Calculated properties

We ran DFT (LDA) on Ru₃Ga(0001) surface (P6₃/mmc) (10.8 Å film) and found that its electronic DOS in a window of about ±0.2 eV centered on the Fermi energy is 1.313 states/eV per atom.

We ran DFT-PBE on Rb₂HfI₅Cl (I4mm) (remark: doubtful) and found that its directionally averaged hole effective mass (harmonic mean) is 0.802 m0.

When CoNiSi₄(112̄0) surface (R3̄m) (7.5 Å film) is calculated with DFT-PBE, the electronic DOS in a window of about ±0.2 eV centered on the Fermi energy is 0.388 states/eV per atom.

When the (110) surface of Li3As (Fm-3m) (6.5 Å film) is calculated with DFT-PBE, the surface energy σ is 0.70 J m⁻².

When Al₂Si₂O₇(001) surface (C2/c) (4.4 Å film) is calculated with DFT-PBEsol, the mean nearest-neighbour (NN) spacing is 1.631 Å, the film thickness (nucleus to nucleus) is 3.492 Å and the minimum atomic pair distance r_min is 1.607 Å.

We ran DFT-PBE on Mn(110) surface (Fm3̄m) (16.1 Å film) (remark: doubtful) and found that its mean nearest-neighbour (NN) spacing is 2.393 Å, its film thickness (nucleus to nucleus) is 14.50 Å and its minimum atomic pair distance r_min is 2.272 Å.

When B2 MnPd(110) surface (13.0 Å film) is calculated with SevenNet-0 (machine-learned potential) (remark: not the ground state), the surface energy σ is 1.08 J m⁻².

When TiVO₄ (Pc) is calculated with DFT-PBE, the electronic DOS in a window of about ±0.4 eV centered on the Fermi energy is 0.339 states/eV per atom, the spin polarization near the Fermi level is 89.62 % and the largest local spin magnetic moment μ_spin is 0.743 Bohr magnetons.

We ran DFT (LDA) on In substituting for Si in 3C-SiC (F-43m) (1 in 27) and found that its unit cell dimension a is 4.365 Å, its doped-site bond distance d_avg, averaged over the 4 nearest neighbours is 2.106 Å and its volumetric strain based on volume per atom is 1.767 %.

When GdNi₅ (P6/mmm) is calculated with DFT-PBEsol, the electronic DOS in a window of about ±0.4 eV centered on the Fermi energy is 1.226 states/eV per atom, the spin polarization near the Fermi level is -18.64 % and the largest local spin magnetic moment μ_spin is 6.869 Bohr magnetons.

When an atomically thin sheet of BiSbTe₃ is calculated with r2SCAN+rVV10, the CBM depth below vacuum is 4.25 eV.

We ran DFT-r2SCAN on the point defect Si_Ge⁰ (site 1 of 5) in SiGe (P1) (30-atom cell) and found that its computed largest energy gap near the Fermi level is 0.725 eV and its computed ε(lowest unoccupied) − ε(highest occupied) is 0.725 eV. Experimentally, Si0.5Ge0.5 (alloy, amorphous) has an optical gap of 1.43 eV (film, hydrogenated a-Si,Ge:H, about 50 at.% Ge, magnetron sputtered, Tauc plot).

When B2 CsI(110) surface (6.6 Å film) is calculated with DFT-r2SCAN (remark: doubtful: it includes the strain energy of another functional's geometry), the surface energy σ is 0.13 J m⁻².

When NaYS₂(112̄0) surface (R3̄m) (3.9 Å film) is calculated with DFT-r2SCAN, the CBM depth below vacuum is 2.26 eV.

When the point defect Ag_Cd in CdZn₇S₈ (P3m1) (1 in 4) is calculated with DFT-r2SCAN (remark: doubtful: the moment doesn't fit the electron count, so bands are partly filled on this k-mesh), the net spin magnetization integrated over the cell is 0.778 Bohr magnetons and the largest local spin magnetic moment μ_spin is 0.132 Bohr magnetons.

When the (010) surface of K2CuAs (Cmcm) (15.2 Å film) is calculated with PBE+D3, the E_vac − EF is 1.71 eV.